DFT results

1. diamond-cubic germanium, Ag_{Ge}, at the measured lattice, charge -2, spin 1/2, about Cs symmetry, nucleus: Ge with 4 Ge at 2.45 to 2.46 Å, 4.01 Å from the atom with the most spin, mean of 2 alike: PBEsol on HSE06 geometries (remark: probably depends on the cell's size; sensitive to the k-mesh; the isotropic part lacks core polarization) ⁷³Ge Fermi contact hyperfine interaction -8.89 MHz, ⁷³Ge dipolar hyperfine constant T (A∥ = a_iso + 2T) -1.75 MHz